- a-InGaZnO4, O atom (neighbours Ga at 1.93 Å (which has 3 O), In at 2.18 Å (6 O), In at 2.18 Å (5 O), In at 2.23 Å (4 O); 2.77 Å from the defect) at an O vacancy holding one H (charge 0; as H on metal; the missing O was bonded to 2 In and 1 Ga; nearest metals Ga at 2.1 Å, Ga at 2.3 Å, In at 2.5 Å, In at 2.7 Å and In at 3.4 Å): HSE06 on r2SCAN geometries (remark: a learned potential made the glass; it may ionize in a larger cell; this form is never the stable one in HSE06) spin-up minus spin-down s-electron count in the atomic PAW sphere 0.010 electrons, n_p↑ − n_p↓ within the atomic PAW sphere 0.034 electrons
- a-GaZnO (Ga:Zn = 1:2), Ga atom (neighbours O at 1.82, 1.87 and 1.90 Å; nearest metal Zn at 2.74 Å; 2.55 Å from the defect) with the most spin in its sphere at interstitial H (charge 0; as a hydroxyl; nearest metals Ga at 2.4 Å, Zn at 2.5 Å, Ga at 2.6 Å, Zn at 2.7 Å and Zn at 2.8 Å): r2SCAN (remark: a learned potential made the glass; this form is never the stable one in HSE06) spin-up minus spin-down s-electron count in the atomic PAW sphere 0.088 electrons, n_p↑ − n_p↓ within the atomic PAW sphere 0.092 electrons, d spin density integrated over the atom's PAW sphere 0.011 electrons
- amorphous phase of In-Ga-Zn-O with 3:1:1 cation stoichiometry, O atom (neighbours Ga at 1.85 Å (which has 3 O), Ga at 1.89 Å (4 O), In at 2.24 Å (4 O); 2.6 Å from the defect) at an O vacancy holding one H (charge 0; as H on metal; the missing O was bonded to 2 In, 1 Ga and 1 Zn; nearest metals In at 2.0 Å, In at 2.1 Å, In at 2.5 Å, Zn at 2.6 Å and Ga at 3.2 Å): HSE06 on r2SCAN geometries (remark: a learned potential made the glass; this form is never the stable one in HSE06) spin-up minus spin-down s-electron count in the atomic PAW sphere 0.006 electrons, n_p↑ − n_p↓ within the atomic PAW sphere 0.042 electrons
- amorphous phase of In-Ga-Zn-O with 3:2:1 cation stoichiometry, In atom (neighbours O at 2.02, 2.10, 2.10 and 2.16 Å; nearest metal In at 3.34 Å; 4.11 Å from the defect) at an O vacancy (charge +1; the missing O was bonded to 3 In and 1 Ga; nearest metals In at 1.6 Å, Ga at 2.0 Å, In at 2.5 Å, In at 2.7 Å and Zn at 3.3 Å): HSE06 on r2SCAN geometries (remark: a learned potential made the glass; it may ionize in a larger cell; this form is never the stable one in HSE06) spin-up minus spin-down s-electron count in the atomic PAW sphere 0.018 electrons, n_p↑ − n_p↓ within the atomic PAW sphere 0.003 electrons, d spin density integrated over the atom's PAW sphere 0.000 electrons
- a-GaZnO (Ga:Zn = 5:1), O atom (neighbours Ga at 1.86 Å (which has 4 O), Ga at 1.90 Å (4 O), Ga at 2.08 Å (5 O); 1.71 Å from the defect) at an O vacancy (charge +1; the missing O was bonded to 2 Ga and 1 Zn; nearest metals Ga at 1.7 Å, Ga at 2.5 Å, Zn at 2.8 Å, Ga at 3.4 Å and Ga at 3.6 Å): HSE06 on r2SCAN geometries (remark: a learned potential made the glass; it may ionize in a larger cell; this form is never the stable one in HSE06) spin-up minus spin-down s-electron count in the atomic PAW sphere 0.016 electrons, n_p↑ − n_p↓ within the atomic PAW sphere 0.041 electrons
- amorphous In-Ga-Zn oxide (In:Ga:Zn = 5:1:3), O atom (neighbours Zn at 1.93 Å (which has 3 O), In at 2.18 Å (5 O), In at 2.22 Å (5 O), In at 2.24 Å (5 O); 2.61 Å from the defect) at an O vacancy (charge +1; the missing O was bonded to 2 In and 2 Zn; nearest metals Zn at 2.0 Å, Zn at 2.0 Å, In at 2.5 Å, In at 2.7 Å and Zn at 2.8 Å): LAK on r2SCAN geometries (remark: a learned potential made the glass; it may ionize in a larger cell; this form is never the stable one in HSE06) spin-up minus spin-down s-electron count in the atomic PAW sphere 0.005 electrons, n_p↑ − n_p↓ within the atomic PAW sphere 0.037 electrons
- amorphous phase of In-Ga-Zn-O with 2:1:3 cation stoichiometry, In atom (neighbours O at 2.04, 2.09, 2.10, 2.14 and 2.56 Å; nearest metal In at 3.30 Å; 5.32 Å from the defect) at an O vacancy (charge +1; the missing O was bonded to 2 In and 2 Zn; nearest metals In at 1.9 Å, Zn at 2.1 Å, In at 2.4 Å, Zn at 2.5 Å and Zn at 3.5 Å): HSE06 on r2SCAN geometries (remark: a learned potential made the glass; this form is never the stable one in HSE06) spin-up minus spin-down s-electron count in the atomic PAW sphere 0.002 electrons, n_p↑ − n_p↓ within the atomic PAW sphere 0.002 electrons, d spin density integrated over the atom's PAW sphere 0.002 electrons
- a-InZnO (In:Zn = 1:2), O atom (neighbours Zn at 1.91 Å (which has 3 O), Zn at 1.99 Å (4 O), Zn at 2.14 Å (5 O), In at 2.24 Å (4 O); 3.3 Å from the defect) at an O vacancy holding one H (charge 0; as H on metal; the missing O was bonded to 1 In and 2 Zn; nearest metals Zn at 1.8 Å, Zn at 2.0 Å, In at 2.1 Å, In at 3.2 Å and Zn at 3.3 Å): r2SCAN (remark: a learned potential made the glass; it may ionize in a larger cell; this form is never the stable one in HSE06) spin-up minus spin-down s-electron count in the atomic PAW sphere 0.010 electrons, n_p↑ − n_p↓ within the atomic PAW sphere 0.037 electrons
- a-GaZnO (Ga:Zn = 1:1), Zn atom (neighbours O at 1.85, 1.97 and 1.97 Å; nearest metal Ga at 2.71 Å; 2.04 Å from the defect) at an O vacancy (charge +1; the missing O was bonded to 1 Ga and 2 Zn; nearest metals Ga at 1.7 Å, Zn at 2.0 Å, Zn at 2.1 Å, Zn at 2.9 Å and Zn at 3.8 Å): r2SCAN (remark: a learned potential made the glass; this form is never the stable one in HSE06) spin-up minus spin-down s-electron count in the atomic PAW sphere 0.007 electrons, n_p↑ − n_p↓ within the atomic PAW sphere 0.015 electrons, d spin density integrated over the atom's PAW sphere 0.011 electrons
- a-GaZnO (Ga:Zn = 1:5), Ga atom (neighbours O at 1.80, 1.83 and 1.89 Å; nearest metal Ga at 2.67 Å; 1.67 Å from the defect) with the most spin in its sphere at an O vacancy (charge +1; the missing O was bonded to 2 Ga and 1 Zn; nearest metals Ga at 1.4 Å, Ga at 1.7 Å, Zn at 2.6 Å, Zn at 3.1 Å and Zn at 3.2 Å): LAK on r2SCAN geometries (remark: a learned potential made the glass; the structure isn't a minimum in HSE06; this form is never the stable one in HSE06) spin-up minus spin-down s-electron count in the atomic PAW sphere 0.044 electrons, n_p↑ − n_p↓ within the atomic PAW sphere 0.091 electrons, d spin density integrated over the atom's PAW sphere 0.014 electrons
- amorphous In-Ga-Zn oxide (In:Ga:Zn = 2:1:1), O atom (neighbours Ga at 1.84 Å (which has 3 O), Ga at 1.89 Å (4 O), In at 2.18 Å (6 O); 3.28 Å from the defect) at an O vacancy (charge +1; the missing O was bonded to 1 Ga and 2 Zn; nearest metals Ga at 1.8 Å, Zn at 2.0 Å, Zn at 2.8 Å, Zn at 3.0 Å and Zn at 3.3 Å): r2SCAN (remark: a learned potential made the glass; this form is never the stable one in HSE06) spin-up minus spin-down s-electron count in the atomic PAW sphere 0.005 electrons, n_p↑ − n_p↓ within the atomic PAW sphere 0.054 electrons
- amorphous phase of In-Ga-Zn-O with 4:1:1 cation stoichiometry, Zn atom (neighbours O at 1.90, 1.96, 2.03 and 2.16 Å; nearest metal Zn at 3.04 Å; 4.82 Å from the defect) at an O vacancy (charge +1; the missing O was bonded to 2 In and 1 Ga; nearest metals In at 1.5 Å, Ga at 2.6 Å, In at 2.7 Å, Zn at 3.2 Å and In at 4.7 Å): LAK on r2SCAN geometries (remark: a learned potential made the glass; this form is never the stable one in HSE06) spin-up minus spin-down s-electron count in the atomic PAW sphere 0.003 electrons, n_p↑ − n_p↓ within the atomic PAW sphere 0.002 electrons, d spin density integrated over the atom's PAW sphere 0.000 electrons
- a-InGaO (In:Ga = 1:1), O atom (neighbours In at 2.05 Å (which has 6 O), In at 2.05 Å (4 O), In at 2.14 Å (7 O), Ga at 2.25 Å (5 O); 3.05 Å from the defect) at an O vacancy (charge +1; the missing O was bonded to 3 In; nearest metals In at 2.0 Å, In at 2.0 Å, In at 2.4 Å, Ga at 3.2 Å and In at 3.5 Å): r2SCAN (remark: a learned potential made the glass; this form is never the stable one in HSE06) spin-up minus spin-down s-electron count in the atomic PAW sphere 0.006 electrons, n_p↑ − n_p↓ within the atomic PAW sphere 0.050 electrons
- amorphous In-Zn oxide (In:Zn = 1:3), Zn atom (neighbours O at 1.91, 1.92 and 2.00 Å; nearest metal Zn at 3.00 Å; 2.01 Å from the defect) at an O vacancy (charge +1; the missing O was bonded to 1 In and 3 Zn; nearest metals Zn at 1.9 Å, Zn at 2.0 Å, Zn at 2.4 Å, In at 2.6 Å and Zn at 3.1 Å): r2SCAN (remark: a learned potential made the glass; it may ionize in a larger cell; this form is never the stable one in HSE06) spin-up minus spin-down s-electron count in the atomic PAW sphere 0.029 electrons, n_p↑ − n_p↓ within the atomic PAW sphere 0.032 electrons, d spin density integrated over the atom's PAW sphere 0.007 electrons
- amorphous In-Ga-Zn oxide (In:Ga:Zn = 5:1:6), O atom (neighbours Zn at 2.05 Å (which has 4 O), In at 2.09 Å (5 O), In at 2.19 Å (4 O); 2.15 Å from the defect) at an O vacancy (charge +1; the missing O was bonded to 4 In; nearest metals In at 1.7 Å, In at 2.2 Å, In at 2.3 Å, In at 2.4 Å and Zn at 3.7 Å): LAK on r2SCAN geometries (remark: a learned potential made the glass; it may ionize in a larger cell; this form is never the stable one in HSE06) spin-up minus spin-down s-electron count in the atomic PAW sphere 0.009 electrons, n_p↑ − n_p↓ within the atomic PAW sphere 0.056 electrons
- amorphous phase of In-Ga-Zn-O with 2:1:2 cation stoichiometry, Ga atom (neighbours O at 1.86, 1.87 and 1.87 Å; nearest metal In at 3.04 Å; 1.59 Å from the defect) with the most spin in its sphere at an O vacancy (charge +1; the missing O was bonded to 2 Ga and 1 Zn; nearest metals Ga at 1.6 Å, Zn at 2.2 Å, Ga at 2.7 Å, Zn at 2.9 Å and Ga at 3.4 Å): r2SCAN (remark: a learned potential made the glass; this form is never the stable one in HSE06) spin-up minus spin-down s-electron count in the atomic PAW sphere 0.120 electrons, n_p↑ − n_p↓ within the atomic PAW sphere 0.117 electrons, d spin density integrated over the atom's PAW sphere 0.004 electrons
- amorphous phase of In-Ga-Zn-O with 1:3:2 cation stoichiometry, O atom (neighbours Ga at 1.80 Å (which has 3 O), Zn at 1.94 Å (4 O), Zn at 2.01 Å (4 O); 1.85 Å from the defect) at an O vacancy (charge +1; the missing O was bonded to 2 Ga and 1 Zn; nearest metals Ga at 1.6 Å, Ga at 1.9 Å, Zn at 2.1 Å, Zn at 3.8 Å and Ga at 3.8 Å): HSE06 on r2SCAN geometries (remark: a learned potential made the glass; this form is never the stable one in HSE06) spin-up minus spin-down s-electron count in the atomic PAW sphere 0.006 electrons, n_p↑ − n_p↓ within the atomic PAW sphere 0.064 electrons
- amorphous Ga2O3, H atom (nearest O at 0.979 and 2.42 Å; its O has Ga at 2.11 Å (which has 5 O), Ga at 2.13 Å (5 O), Ga at 2.24 Å (6 O)) at interstitial H (charge 0; as a hydroxyl; nearest metals Ga at 2.2 Å, Ga at 2.6 Å, Ga at 2.7 Å, Ga at 2.7 Å and Ga at 2.7 Å): LAK on r2SCAN geometries (remark: a learned potential made the glass; this form is never the stable one in HSE06) spin-up minus spin-down s-electron count in the atomic PAW sphere -0.006 electrons
- amorphous phase of In-Ga-Zn-O with 1:1:4 cation stoichiometry, Ga atom (neighbours O at 1.81, 1.82, 1.84 and 1.89 Å; nearest metal Zn at 2.79 Å; 4.6 Å from the defect) at an O vacancy (charge +1; the missing O was bonded to 1 In, 1 Ga and 1 Zn; nearest metals Ga at 1.7 Å, In at 2.1 Å, Zn at 2.4 Å, In at 3.5 Å and In at 3.5 Å): r2SCAN (remark: a learned potential made the glass; it may ionize in a larger cell; this form is never the stable one in HSE06) spin-up minus spin-down s-electron count in the atomic PAW sphere 0.005 electrons, n_p↑ − n_p↓ within the atomic PAW sphere 0.006 electrons, d spin density integrated over the atom's PAW sphere 0.002 electrons
- amorphous phase of In-Ga-Zn-O with 1:4:1 cation stoichiometry, Ga atom (neighbours O at 1.82, 1.87 and 1.91 Å; nearest metal Zn at 2.61 Å; 3.89 Å from the defect) with the most spin in its sphere at an O vacancy holding one H (charge 0; as H on metal; the missing O was bonded to 1 In, 1 Ga and 2 Zn; nearest metals Zn at 1.7 Å, Zn at 1.9 Å, Ga at 2.2 Å, In at 2.4 Å and Ga at 3.5 Å): r2SCAN (remark: a learned potential made the glass; this form is never the stable one in HSE06) spin-up minus spin-down s-electron count in the atomic PAW sphere 0.088 electrons, n_p↑ − n_p↓ within the atomic PAW sphere 0.096 electrons, d spin density integrated over the atom's PAW sphere 0.017 electrons
- amorphous phase of In-Ga-Zn-O with 2:3:1 cation stoichiometry, O atom (neighbours Ga at 1.85 Å (which has 4 O), Zn at 1.94 Å (4 O), Zn at 2.04 Å (4 O), In at 2.39 Å (4 O); 2.77 Å from the defect) at an O vacancy (charge +1; the missing O was bonded to 2 In, 1 Ga and 1 Zn; nearest metals Zn at 1.6 Å, In at 1.9 Å, In at 2.4 Å, Ga at 2.6 Å and Ga at 3.7 Å): LAK on r2SCAN geometries (remark: a learned potential made the glass; it may ionize in a larger cell; this form is never the stable one in HSE06) spin-up minus spin-down s-electron count in the atomic PAW sphere 0.011 electrons, n_p↑ − n_p↓ within the atomic PAW sphere 0.055 electrons
- amorphous phase of In-Ga-Zn-O with 3:1:2 cation stoichiometry, Zn atom (neighbours O at 1.90, 1.97 and 1.99 Å; nearest metal Ga at 2.68 Å; 1.96 Å from the defect) at an O vacancy (charge +1; the missing O was bonded to 1 In, 1 Ga and 2 Zn; nearest metals Ga at 1.9 Å, Zn at 2.0 Å, Zn at 2.4 Å, In at 2.6 Å and In at 3.4 Å): LAK on r2SCAN geometries (remark: a learned potential made the glass; this form is never the stable one in HSE06) spin-up minus spin-down s-electron count in the atomic PAW sphere 0.041 electrons, n_p↑ − n_p↓ within the atomic PAW sphere 0.054 electrons, d spin density integrated over the atom's PAW sphere 0.012 electrons
- amorphous In-Ga-Zn oxide (In:Ga:Zn = 1:3:6), O atom (neighbours Zn at 1.91 Å (which has 3 O), Zn at 1.95 Å (4 O), Zn at 1.98 Å (4 O), Zn at 2.02 Å (4 O); H at 2.30 Å; 2.3 Å from the defect) at interstitial H (charge 0; as H on metal; nearest metals Zn at 1.8 Å, Zn at 1.8 Å, Ga at 2.4 Å, Ga at 2.7 Å and Zn at 3.0 Å): LAK on r2SCAN geometries (remark: a learned potential made the glass; the structure isn't a minimum in HSE06; this form is never the stable one in HSE06) spin-up minus spin-down s-electron count in the atomic PAW sphere 0.005 electrons, n_p↑ − n_p↓ within the atomic PAW sphere 0.154 electrons
- amorphous phase of In-Ga-Zn-O with 2:2:1 cation stoichiometry, H atom (neighbours In at 2.27 Å (which has 4 O), In at 2.35 Å (6 O); nearest O at 2.10 and 2.27 Å) with the most spin in its sphere at interstitial H (charge 0; as H on metal; nearest metals In at 2.3 Å, Ga at 2.3 Å, In at 2.4 Å, Ga at 2.4 Å and Ga at 2.9 Å): HSE06 on r2SCAN geometries (remark: a learned potential made the glass; this form is never the stable one in HSE06) spin-up minus spin-down s-electron count in the atomic PAW sphere 0.309 electrons